Simulation summary

Q: What does r2SCAN meta-GGA give for an O atom (bonded to 3 Ga; 3.96 Å from the defect) at an O vacancy holding two H (charge +2; as one H on metal and a hydroxyl; the missing O was bonded to 4 Ga; nearest metals Ga at 1.8 Å, Ga at 2.1 Å, Ga at 2.2 Å, Ga at 2.4 Å and Ga at 3.3 Å) in a-Ga2O3 (remark: not checked against measurements; a learned potential made the glass; without the cell's charged background, about 0.2 eV higher per unit of positive charge; with the core hole its sign may differ)?
A: The initial-state O 1s core-level shift (CLS) from the mean O binding energy in the defect-free film is 0.07 eV and the initial-state contribution to the O 1s binding energy shift, referenced to the same atom with no defect present is -0.02 eV.

Task: estimate the r2SCAN meta-GGA result for an O atom (bonded to 2 In, 1 Ga and 1 Zn; 3.52 Å from the defect) at an O vacancy (charge 0; the missing O was bonded to 2 In, 1 Ga and 1 Zn; nearest metals In at 1.7 Å, Zn at 1.9 Å, In at 2.5 Å, Ga at 2.6 Å and Zn at 3.5 Å) in amorphous In-Ga-Zn oxide (In:Ga:Zn = 4:2:3) (remark: not checked against measurements; a learned potential made the glass; it may ionize in a larger cell; with the core hole its sign may differ).
Answer: initial-state O 1s core-level shift (CLS) from the mean O binding energy in the defect-free film 0.15 eV and initial-state contribution to the O 1s binding energy shift, referenced to the same atom with no defect present -0.11 eV

Task: estimate the r2SCAN meta-GGA result for an O atom (bonded to 1 In and 4 Zn; to 1 In and 3 Zn without the defect; 3.08 Å from the defect) at an O vacancy holding one H (charge +1; as H on metal; the missing O was bonded to 2 In and 2 Zn; nearest metals In at 2.1 Å, Zn at 2.2 Å, In at 2.5 Å, Zn at 2.7 Å and Zn at 2.7 Å) in amorphous InZnO_x (In/Zn = 1/3) (remark: not checked against measurements; a learned potential made the glass; without the cell's charged background, about 0.2 eV higher per unit of positive charge; with the core hole its sign may differ).
Answer: initial-state O 1s core-level shift (CLS) from the mean O binding energy in the defect-free film 0.46 eV and initial-state contribution to the O 1s binding energy shift, referenced to the same atom with no defect present 0.02 eV

Task: estimate the r2SCAN meta-GGA result for an O atom (bonded to 2 In and 2 Ga; 2.83 Å from the defect) at an O vacancy holding one H (charge +1; as H on metal; the missing O was bonded to 1 In, 1 Ga and 1 Zn; nearest metals Ga at 1.7 Å, Zn at 2.1 Å, In at 2.3 Å, Zn at 2.8 Å and Zn at 3.0 Å) in amorphous InGaZnO4 (remark: not checked against measurements; a learned potential made the glass; without the cell's charged background, about 0.2 eV higher per unit of positive charge; with the core hole its sign may differ).
Answer: initial-state O 1s core-level shift (CLS) from the mean O binding energy in the defect-free film 0.01 eV and initial-state contribution to the O 1s binding energy shift, referenced to the same atom with no defect present 0.11 eV

Q: What does r2SCAN meta-GGA give for an O atom (bonded to 1 In, 1 Ga and 1 Zn; 3.24 Å from the defect) at an O vacancy (charge 0; the missing O was bonded to 2 Ga and 1 Zn; nearest metals Ga at 1.4 Å, Ga at 1.7 Å, Zn at 2.0 Å, Zn at 3.0 Å and In at 3.2 Å) in amorphous In-Ga-Zn-O (In:Ga:Zn = 2:1:2) (remark: not checked against measurements; a learned potential made the glass; with the core hole its sign may differ)?
A: The initial-state O 1s core-level shift (CLS) from the mean O binding energy in the defect-free film is -0.31 eV and the initial-state contribution to the O 1s binding energy shift, referenced to the same atom with no defect present is -0.13 eV.

Q: What does r2SCAN meta-GGA give for an O atom (bonded to 1 In and 2 Ga; 2.96 Å from the defect) at interstitial H (charge -1; as H on metal; nearest metals In at 1.8 Å, In at 1.9 Å, Ga at 3.1 Å, In at 3.2 Å and In at 3.4 Å) in amorphous In-Ga oxide (In:Ga = 3:1) (remark: not checked against measurements; a learned potential made the glass; usually not the lowest form at this charge; includes a lasting rearrangement of the glass; without the cell's charged background, about 0.2 eV higher per unit of positive charge; with the core hole its sign may differ)?
A: The initial-state O 1s core-level shift (CLS) from the mean O binding energy in the defect-free film is -0.11 eV and the initial-state contribution to the O 1s binding energy shift, referenced to the same atom with no defect present is -0.15 eV.

Task: estimate the r2SCAN meta-GGA result for an O atom (bonded to 1 In and 3 Zn; 3.38 Å from the defect) at an O vacancy (charge +2; the missing O was bonded to 3 In and 1 Zn; nearest metals In at 2.3 Å, Zn at 2.5 Å, In at 2.7 Å, In at 3.2 Å and In at 3.3 Å) in amorphous InZnO_x (In/Zn = 1/2) (remark: not checked against measurements; a learned potential made the glass; without the cell's charged background, about 0.2 eV higher per unit of positive charge; with the core hole its sign may differ).
Answer: initial-state O 1s core-level shift (CLS) from the mean O binding energy in the defect-free film 0.19 eV and initial-state contribution to the O 1s binding energy shift, referenced to the same atom with no defect present 0.27 eV

Task: estimate the r2SCAN meta-GGA result for an O atom (bonded to 4 In; 3.24 Å from the defect) at interstitial H (charge -1; as a hydroxyl; nearest metals In at 2.6 Å, In at 2.7 Å, In at 2.8 Å, In at 2.8 Å and In at 3.1 Å) in a-In2O3 (remark: not checked against measurements; a learned potential made the glass; it may ionize in a larger cell; metals trap two of the electrons, and in HSE06 such forms are almost never as stable as charge +1; includes a lasting rearrangement of the glass; without the cell's charged background, about 0.2 eV higher per unit of positive charge; with the core hole its sign may differ).
Answer: initial-state O 1s core-level shift (CLS) from the mean O binding energy in the defect-free film 0.47 eV and initial-state contribution to the O 1s binding energy shift, referenced to the same atom with no defect present -0.19 eV

Task: estimate the r2SCAN meta-GGA result for an O atom (bonded to 1 Ga and 3 Zn; 3.74 Å from the defect) at interstitial H (charge -1; as a hydroxyl; nearest metals Zn at 2.4 Å, Zn at 2.5 Å, Zn at 2.6 Å, Ga at 2.6 Å and Zn at 3.0 Å) in amorphous In-Ga-Zn-O (In:Ga:Zn = 1:3:6) (remark: not checked against measurements; a learned potential made the glass; metals trap two of the electrons, and in HSE06 such forms are almost never as stable as charge +1; includes a lasting rearrangement of the glass; without the cell's charged background, about 0.2 eV higher per unit of positive charge; with the core hole its sign may differ).
Answer: initial-state O 1s core-level shift (CLS) from the mean O binding energy in the defect-free film 0.06 eV and initial-state contribution to the O 1s binding energy shift, referenced to the same atom with no defect present -0.23 eV

Q: What does r2SCAN meta-GGA give for an O atom (neighbours Zn at 1.87 Å (which has 4 O), In at 2.16 Å (6 O), In at 2.25 Å (5 O), In at 2.26 Å (5 O); 2.75 Å from the defect) at an O vacancy (charge +2; the missing O was bonded to 3 In and 1 Zn; nearest metals In at 2.2 Å, In at 2.2 Å, In at 2.4 Å, Zn at 2.9 Å and In at 3.6 Å) in amorphous In-Ga-Zn oxide (In:Ga:Zn = 2:1:1) (remark: not checked against measurements; a learned potential made the glass; includes a lasting rearrangement of the glass; without the cell's charged background, about 0.2 eV higher per unit of positive charge; with the core hole its sign may differ)?
A: The initial-state O 1s core-level shift (CLS) from the mean O binding energy in the defect-free film is 0.79 eV and the initial-state contribution to the O 1s binding energy shift, referenced to the same atom with no defect present is 0.85 eV.

Q: What does r2SCAN meta-GGA give for an O atom (bonded to 3 In and 1 Ga; 3.91 Å from the defect) at interstitial H (charge -1; as H on metal; nearest metals In at 1.8 Å, In at 2.1 Å, In at 2.9 Å, In at 2.9 Å and In at 3.2 Å) in amorphous In-Ga-Zn oxide (In:Ga:Zn = 10:1:1) (remark: not checked against measurements; a learned potential made the glass; usually not the lowest form at this charge; without the cell's charged background, about 0.2 eV higher per unit of positive charge; with the core hole its sign may differ)?
A: The initial-state O 1s core-level shift (CLS) from the mean O binding energy in the defect-free film is -0.51 eV and the initial-state contribution to the O 1s binding energy shift, referenced to the same atom with no defect present is -0.12 eV.

Q: What does r2SCAN meta-GGA give for an O atom (bonded to 2 Ga and 2 Zn; 2.98 Å from the defect) at an O vacancy holding two H (charge 0; as two H on metals; the missing O was bonded to 2 In and 1 Ga; nearest metals In at 1.8 Å, Ga at 2.1 Å, In at 2.4 Å, Ga at 3.1 Å and Zn at 3.4 Å) in amorphous In-Ga-Zn-O (In:Ga:Zn = 3:1:2) (remark: not checked against measurements; a learned potential made the glass; includes a lasting rearrangement of the glass; with the core hole its sign may differ)?
A: The initial-state O 1s core-level shift (CLS) from the mean O binding energy in the defect-free film is 0.44 eV and the initial-state contribution to the O 1s binding energy shift, referenced to the same atom with no defect present is 0.02 eV.

Q: What does r2SCAN meta-GGA give for an O atom (bonded to 2 In and 2 Zn; 2.60 Å from the defect) at interstitial H (charge -1; as a hydroxyl; nearest metals Zn at 2.3 Å, Zn at 2.6 Å, Zn at 2.6 Å, In at 2.7 Å and Ga at 3.0 Å) in amorphous In-Ga-Zn-O (In:Ga:Zn = 5:1:3) (remark: not checked against measurements; a learned potential made the glass; it may ionize in a larger cell; metals trap two of the electrons, and in HSE06 such forms are almost never as stable as charge +1; without the cell's charged background, about 0.2 eV higher per unit of positive charge; with the core hole its sign may differ)?
A: The initial-state O 1s core-level shift (CLS) from the mean O binding energy in the defect-free film is -0.20 eV and the initial-state contribution to the O 1s binding energy shift, referenced to the same atom with no defect present is -0.02 eV.

Task: estimate the r2SCAN meta-GGA result for an O atom (neighbours Zn at 1.93 Å (which has 4 O), Zn at 1.96 Å (4 O), In at 2.12 Å (5 O); 2.46 Å from the defect) at interstitial H (charge -1; as H on metal; nearest metals Zn at 1.6 Å, Zn at 1.7 Å, Zn at 2.7 Å, Zn at 2.8 Å and In at 2.8 Å) in amorphous InZnO_x (In/Zn = 1/5) (remark: not checked against measurements; a learned potential made the glass; usually not the lowest form at this charge; without the cell's charged background, about 0.2 eV higher per unit of positive charge; with the core hole its sign may differ).
Answer: initial-state O 1s core-level shift (CLS) from the mean O binding energy in the defect-free film -0.34 eV and initial-state contribution to the O 1s binding energy shift, referenced to the same atom with no defect present -0.97 eV

Task: estimate the r2SCAN meta-GGA result for an O atom (bonded to 4 In; 3.97 Å from the defect) at interstitial H (charge -1; as a hydroxyl; nearest metals In at 2.5 Å, Zn at 2.7 Å, In at 2.7 Å, In at 2.8 Å and In at 3.1 Å) in amorphous In-Ga-Zn oxide (In:Ga:Zn = 3:1:1) (remark: not checked against measurements; a learned potential made the glass; it may ionize in a larger cell; metals trap two of the electrons, and in HSE06 such forms are almost never as stable as charge +1; includes a lasting rearrangement of the glass; without the cell's charged background, about 0.2 eV higher per unit of positive charge; with the core hole its sign may differ).
Answer: initial-state O 1s core-level shift (CLS) from the mean O binding energy in the defect-free film 0.20 eV and initial-state contribution to the O 1s binding energy shift, referenced to the same atom with no defect present 0.01 eV

Q: What does r2SCAN meta-GGA give for an O atom (bonded to 3 In; 3.72 Å from the defect) at interstitial H (charge +1; as a hydroxyl; nearest metals Ga at 2.4 Å, In at 2.7 Å, In at 2.7 Å, Ga at 2.9 Å and Ga at 3.1 Å) in amorphous In-Ga-Zn-O (In:Ga:Zn = 4:1:1) (remark: not checked against measurements; a learned potential made the glass; without the cell's charged background, about 0.2 eV higher per unit of positive charge; with the core hole its sign may differ)?
A: The initial-state O 1s core-level shift (CLS) from the mean O binding energy in the defect-free film is -0.21 eV and the initial-state contribution to the O 1s binding energy shift, referenced to the same atom with no defect present is 0.19 eV.